{"compound": "ClMgNaSe", "space_group": "Pmc21, No. 26", "method": "DFT-r2SCAN", "hydrostatic piezoelectric charge coefficient [pC/N]": 1.5, "minimum principal piezoelectric strain coefficient for a field along the polar axis [pC/N]": -15.0, "largest shear piezoelectric strain constant [pC/N]": 35.3, "maximum thickness-shear electromechanical coupling coefficient k² [%]": 19.2}
{"compound": "epsilon-O5PV", "space_group": "Cc, No. 9", "method": "DFT-r2SCAN", "hydrostatic piezoelectric charge coefficient [pC/N]": 15.1, "largest shear piezoelectric strain constant [pC/N]": 17.7, "maximum thickness-shear electromechanical coupling coefficient k² [%]": 13.6}
{"compound": "Na2ThF6", "space_group": "P321", "method": "DFT-r2SCAN", "hydrostatic piezoelectric charge coefficient [pC/N]": 0.0, "largest shear piezoelectric strain constant [pC/N]": 10.7, "maximum thickness-shear electromechanical coupling coefficient k² [%]": 3.5}
{"compound": "KNO3", "space_group": "R3m, No. 160", "method": "DFT-r2SCAN", "hydrostatic piezoelectric charge coefficient [pC/N]": 17.8, "minimum principal piezoelectric strain coefficient for a field along the polar axis [pC/N]": -4.0, "largest shear piezoelectric strain constant [pC/N]": 27.1, "maximum thickness-shear electromechanical coupling coefficient k² [%]": 11.6}
{"compound": "lithium tantalum oxide (LiTaO2)", "space_group": "R3m, No. 160", "method": "DFT-r2SCAN", "hydrostatic piezoelectric charge coefficient [pC/N]": 0.7, "minimum principal piezoelectric strain coefficient for a field along the polar axis [pC/N]": -0.3, "largest shear piezoelectric strain constant [pC/N]": 30.2, "maximum thickness-shear electromechanical coupling coefficient k² [%]": 14.9}
{"compound": "ordered Hf0.5Ti0.5O2", "space_group": "Cmm2, No. 35", "method": "DFT-r2SCAN", "hydrostatic piezoelectric charge coefficient [pC/N]": 12.4, "minimum principal piezoelectric strain coefficient for a field along the polar axis [pC/N]": -6.1, "largest shear piezoelectric strain constant [pC/N]": 15.8, "maximum thickness-shear electromechanical coupling coefficient k² [%]": 7.0}
{"compound": "CaH2MgN2", "space_group": "P3m1, No. 156", "method": "DFT-r2SCAN", "hydrostatic piezoelectric charge coefficient [pC/N]": 2.6, "minimum principal piezoelectric strain coefficient for a field along the polar axis [pC/N]": -0.7, "largest shear piezoelectric strain constant [pC/N]": 155.0, "maximum thickness-shear electromechanical coupling coefficient k² [%]": 58.8}
{"compound": "lithium magnesium chloride (Li2MgCl4)", "space_group": "Pna21, No. 33", "method": "DFT-r2SCAN", "hydrostatic piezoelectric charge coefficient [pC/N]": 2.5, "minimum principal piezoelectric strain coefficient for a field along the polar axis [pC/N]": -10.4, "largest shear piezoelectric strain constant [pC/N]": 28.3, "maximum thickness-shear electromechanical coupling coefficient k² [%]": 12.4}
{"compound": "NaAlO2", "space_group": "I-42d", "method": "DFT-r2SCAN", "hydrostatic piezoelectric charge coefficient [pC/N]": 0.0, "largest shear piezoelectric strain constant [pC/N]": 34.3, "maximum thickness-shear electromechanical coupling coefficient k² [%]": 19.7}
{"compound": "zirconium oxide (ZrO2)", "space_group": "Pca21, No. 29", "method": "DFT-r2SCAN", "hydrostatic piezoelectric charge coefficient [pC/N]": 8.6, "minimum principal piezoelectric strain coefficient for a field along the polar axis [pC/N]": 1.9, "largest shear piezoelectric strain constant [pC/N]": 8.6, "maximum thickness-shear electromechanical coupling coefficient k² [%]": 2.5}
{"compound": "calcium titanium oxide (CaTiO3)", "space_group": "R3c, No. 161", "method": "DFT-r2SCAN", "hydrostatic piezoelectric charge coefficient [pC/N]": 28.0, "minimum principal piezoelectric strain coefficient for a field along the polar axis [pC/N]": -1.3, "largest shear piezoelectric strain constant [pC/N]": 75.0, "maximum thickness-shear electromechanical coupling coefficient k² [%]": 36.3}
{"compound": "B2F4O2Pb", "space_group": "P1, No. 1", "method": "DFT-r2SCAN", "hydrostatic piezoelectric charge coefficient [pC/N]": 21.4, "largest shear piezoelectric strain constant [pC/N]": 31.8, "maximum thickness-shear electromechanical coupling coefficient k² [%]": 12.2}
{"compound": "lithium titanium oxide (Li2Ti2O5)", "space_group": "Ccc2, No. 37", "method": "DFT-r2SCAN", "hydrostatic piezoelectric charge coefficient [pC/N]": 0.1, "minimum principal piezoelectric strain coefficient for a field along the polar axis [pC/N]": -4.2, "largest shear piezoelectric strain constant [pC/N]": 9.6, "maximum thickness-shear electromechanical coupling coefficient k² [%]": 4.1}
{"compound": "CaHNbO4", "space_group": "P21, No. 4", "method": "DFT-r2SCAN", "hydrostatic piezoelectric charge coefficient [pC/N]": 4.3, "minimum principal piezoelectric strain coefficient for a field along the polar axis [pC/N]": -3.3, "largest shear piezoelectric strain constant [pC/N]": 82.0, "maximum thickness-shear electromechanical coupling coefficient k² [%]": 50.5}
{"compound": "potassium tantalum oxide (K3TaO4)", "space_group": "Pmn21, No. 31", "method": "DFT-r2SCAN", "hydrostatic piezoelectric charge coefficient [pC/N]": 10.2, "minimum principal piezoelectric strain coefficient for a field along the polar axis [pC/N]": -18.3, "largest shear piezoelectric strain constant [pC/N]": 50.3, "maximum thickness-shear electromechanical coupling coefficient k² [%]": 27.7}
{"compound": "AlHSiSr", "space_group": "P3m1, No. 156", "method": "DFT-r2SCAN", "hydrostatic piezoelectric charge coefficient [pC/N]": 8.1, "minimum principal piezoelectric strain coefficient for a field along the polar axis [pC/N]": -0.4, "maximum shear-mode piezoelectric charge constant among all cuts [pC/N]": 8.7, "maximum thickness-shear electromechanical coupling coefficient k² [%]": 2.3}
{"compound": "CsF7Xe", "space_group": "P213, No. 198", "method": "DFT-r2SCAN", "hydrostatic piezoelectric charge coefficient [pC/N]": 0.0, "largest shear piezoelectric strain constant [pC/N]": 9.1, "maximum thickness-shear electromechanical coupling coefficient k² [%]": 1.0}
{"compound": "CuDy3GeSe7", "space_group": "P63, No. 173", "method": "DFT-r2SCAN", "hydrostatic piezoelectric charge coefficient [pC/N]": 19.3, "minimum principal piezoelectric strain coefficient for a field along the polar axis [pC/N]": -20.9, "largest shear piezoelectric strain constant [pC/N]": 64.9, "maximum thickness-shear electromechanical coupling coefficient k² [%]": 24.4}
{"compound": "potassium oxide (K2O2)", "space_group": "P-62m, No. 189", "method": "DFT-r2SCAN", "hydrostatic piezoelectric charge coefficient [pC/N]": 0.0, "largest shear piezoelectric strain constant [pC/N]": 11.9, "maximum thickness-shear electromechanical coupling coefficient k² [%]": 4.0}
{"compound": "B3Dy3K2O10", "space_group": "Cm, No. 8", "method": "DFT-r2SCAN", "hydrostatic piezoelectric charge coefficient [pC/N]": 5.4, "largest shear piezoelectric strain constant [pC/N]": 41.8, "maximum thickness-shear electromechanical coupling coefficient k² [%]": 18.2}
{"compound": "Cs3NbO8", "space_group": "I-42m, No. 121", "method": "DFT-r2SCAN", "hydrostatic piezoelectric charge coefficient [pC/N]": 0.0, "largest shear piezoelectric strain constant [pC/N]": 24.7}
{"compound": "yttrium gallium sulfide (Y3GaS6)", "space_group": "Cmc21, No. 36", "method": "DFT-r2SCAN", "hydrostatic piezoelectric charge coefficient [pC/N]": 1.2, "minimum principal piezoelectric strain coefficient for a field along the polar axis [pC/N]": -1.4, "largest shear piezoelectric strain constant [pC/N]": 2.9, "maximum thickness-shear electromechanical coupling coefficient k² [%]": 0.3}
{"compound": "lithium magnesium bromide (Li2MgBr4)", "space_group": "Pc, No. 7", "method": "DFT-r2SCAN", "hydrostatic piezoelectric charge coefficient [pC/N]": 1.1, "largest shear piezoelectric strain constant [pC/N]": 23.6, "maximum thickness-shear electromechanical coupling coefficient k² [%]": 8.3}
{"compound": "ordered NaGa0.5Al0.5SiO4", "space_group": "P-4, No. 81", "method": "DFT-r2SCAN", "hydrostatic piezoelectric charge coefficient [pC/N]": 0.0, "largest shear piezoelectric strain constant [pC/N]": 18.5, "maximum thickness-shear electromechanical coupling coefficient k² [%]": 9.9}
{"compound": "Ba5O6", "space_group": "Cm, No. 8", "method": "DFT-r2SCAN", "hydrostatic piezoelectric charge coefficient [pC/N]": 16.0, "largest shear piezoelectric strain constant [pC/N]": 50.4, "maximum thickness-shear electromechanical coupling coefficient k² [%]": 17.2}
{"compound": "ordered Zr0.5Ti0.5O2", "space_group": "Pc, No. 7", "method": "DFT-r2SCAN", "hydrostatic piezoelectric charge coefficient [pC/N]": 4.3, "largest shear piezoelectric strain constant [pC/N]": 27.5, "maximum thickness-shear electromechanical coupling coefficient k² [%]": 15.6}